{"formula": "Ni5PbAs", "sg": "P4/mmm", "case": "on the lattice of Ni5GeAs", "xc": "DFT (PBEsol)", "density of states within about 0.2 eV of the Fermi level [states/eV per atom]": 0.569}
{"formula": "CuHfN2", "sg": "I41/amd", "xc": "r2SCAN meta-GGA", "density [g/cm³]": 9.894, "mean distance to the nearest neighbour [Å]": 2.125, "lattice constant a [Å]": 4.207, "lattice constant c [Å]": 10.24, "mean distance from the Cu site to its 4 nearest neighbours [Å]": 2.125}
{"formula": "ScGaO3", "sg": "Pmn21", "xc": "DFT (PBEsol)", "volume [Å³ per atom]": 11.0}
{"formula": "Zn2BeCd3Se6", "sg": "P3m1", "xc": "DFT (PBEsol)", "energy of formation [eV per atom]": -0.57}
{"formula": "C10H24Cu2N4O8", "sg": "P-1", "case": "0.5 GPa", "xc": "HSE06+D3(BJ)", "remark": "not the ground state", "calculated band gap [eV]": 3.33}
{"formula": "K3RbHgP2", "sg": "R3m", "xc": "r2SCAN meta-GGA", "calculated band gap [eV]": 1.21}
{"formula": "Zr5S4", "sg": "I4/m", "xc": "r2SCAN meta-GGA", "volume [Å³ per atom]": 20.6}
{"formula": "LaAu2PdGa2", "sg": "P-3m1", "xc": "PET-OMat-S (machine-learned potential)", "energy of formation [eV per atom]": -0.66}
{"formula": "Ta2Sn3Te10", "sg": "P-3m1", "case": "ε_biax = +2% in the (0001) plane", "xc": "DFT-LDA", "calculated band gap [eV]": 0.00}
{"formula": "Ti6In2N", "sg": "P-3m1", "xc": "r2SCAN meta-GGA", "lattice constant a [Å]": 5.932, "lattice constant c [Å]": 4.793, "density [g/cm³]": 6.035, "mean distance to the nearest neighbour [Å]": 2.274, "shortest distance from Ti to its first shell of neighbours [Å]": 2.080, "longest distance from Ti to its first shell of neighbours [Å]": 2.080}
{"formula": "silicon ditelluride", "sg": "I4/mcm", "xc": "r²SCAN+D3(BJ)", "volume [Å³ per atom]": 37.3}
{"formula": "silver tetracyanoborate", "sg": "P-43m", "case": "1.5 GPa", "xc": "TASK", "remark": "doubtful", "hole mass (harmonic mean over directions) [m_e]": 4.595}